Zr2TeO6 (space group P2_1/c), V_O[0] by DFT (r2SCAN) -> total magnetic moment difference (cell with one vacancy minus perfect cell) 0.00 μ_B
DyNiTl (space group P-62m), interstitial H by DFT (r2SCAN) (remark: in a cell of 18 atoms) -> binding energy of an extra hydrogen atom to the host lattice 0.85 eV, change in cell volume induced by one extra hydrogen atom 1.8 Å3
Ti2TcPd5 (space group Pmmm) by DFT (r2SCAN) -> incompressibility 201 GPa
Hf4Cu3Bi (space group Cmcm), no spin by DFT (r2SCAN) -> volume per atom 19.8 Å³/atom
Sc2HfCO2 (space group P6_3/mmc) by DFT-LDA -> volume per atom 11.2 Å³/atom
barium lead oxide Ba3Pb2O3 (space group I4/mmm) by r2SCAN+rVV10 -> crystal density 7.64 g/cm^3, energy above the convex hull of competing phases 109 meV atom⁻¹, energy of cohesion 4.69 eV/atom, density of states at the Fermi level 0.24 per eV per atom
calcium nickel silicide CaNi2Si2 (space group I4/mmm), (1 0 5) surface plane, spin-restricted by DFT (r2SCAN) -> work function φ 3.58 eV
zinc beryllium telluride ZnBe3Te4 (space group Pmn2_1) by DD-r2SCANH with spin-orbit coupling -> calculated E_gap 2.61 eV
Y-Ni-Al compound Y2Ni4Al3 (space group Cmce) by DFT (r2SCAN) -> calculated E_gap 0.00 eV
Pb2Ti3O8 (space group Pbam) by DFT (r2SCAN) -> magnetic moment per atom 0.00 Bohr magnetons per atom
LiBiTeO6 (space group P42nm) by G₀W₀@r2SCAN -> calculated E_g^QP (G₀W₀) 1.95 eV
TaNb3Fe4Ru4Al4 (space group P-43m) by hybrid DFT (HSE06) -> calculated E_gap 0.78 eV
Na3Y4CuSe2S6 (space group Cm) by DFT (r2SCAN) -> crystal density 3.77 g/cm^3, energy of cohesion 4.83 eV/atom
LiAl2O2N (space group Cmc2_1) by r2SCAN+rVV10 -> incompressibility 133 GPa
RbCu2Br3 (space group Pnma) by r2SCAN+rVV10 -> incompressibility 20 GPa
thorium molybdenum oxide Th7Mo2O16 (space group I4/mmm) by DFT (r2SCAN) -> magnetic moment per atom 0.00 Bohr magnetons per atom